Calculated properties

Within WC, LiIr6P4 in P-6m2 (on the lattice of LiCo6P4) is found to have a density of states within about 0.4 eV of the Fermi level of 0.283 states/eV per atom.

PbSi₇C₄Ge₄ in P3m1 (on the lattice of SnSi7C4Ge4) was studied in GGA-PBEsol, where its density of states within about 0.4 eV of the Fermi level equals 0.275 states/eV per atom.

Within GGA-PBEsol, ordered Si₃.₅Ge₁.₅C₂ in Imm2 (-1.2% biaxial strain in the (001) plane) is found to have a density of states within about 0.4 eV of the Fermi level of 0.169 states/eV per atom and a mean in-plane stress, positive in tension of -2.907 GPa.

Ti₄CN₃ in Pmmm (at 9 GPa) was studied in r²SCAN, where its density of states within about 0.4 eV of the Fermi level equals 0.347 states/eV per atom.

Within SCAN, TaNbAl4 in P2 is found to have a density of states within about 0.4 eV of the Fermi level of 0.548 states/eV per atom.

Within GGA-PBE, TiMn₄Al₈ in I4/mmm (+4.5% shear strain between [110] and [001]) is found to have a density of states within about 0.4 eV of the Fermi level of 0.739 states/eV per atom, an energy relative to the unstrained cell of 6.681 meV/atom and a shear stress of 3.404 GPa.

Ti₃VO₈ in P-4m2 (-1.5% uniaxial strain along [001]) was studied in DFT-LDA (remark: doubtful: the average over energy may be far from the value at the Fermi level itself, and can even change the other way), where its density of states within about 0.4 eV of the Fermi level equals 0.247 states/eV per atom and its spin polarisation near the Fermi level equals 81.22 %.

LuCo₄B in P6/mmm (spins ferromagnetic) was studied in r2SCAN+rVV10, where its density of states within about 0.4 eV of the Fermi level equals 0.870 states/eV per atom, its spin polarisation near the Fermi level equals -61.39 % and its largest spin moment on one atom equals 1.838 μB.